Computed values

## shorted FeCAP made of (001)-oriented Pca21 HfO₂ and (111)-oriented, titanium-terminated TiC electrodes, 8 cation planes thick, rock-salt TiC strained to fit the film, abrupt single-domain model, polarization counted from cubic fluorite, at the interface that the polarization points away from
r2SCAN+rVV10 results
remark: not checked against measurements; the film became distorted at an interface
areal density of O(film)–Ti(electrode) contacts: 22.9 per nm²
shortest distance from a film oxygen atom to an electrode titanium atom: 2.08 Å
mean interfacial bond length between film O and electrode Ti: 2.19 Å
areal density of Hf(film)–Ti(electrode) contacts: 26.7 per nm²
shortest distance from a film hafnium atom to an electrode titanium atom: 2.97 Å
mean interfacial bond length between film Hf and electrode Ti: 3.46 Å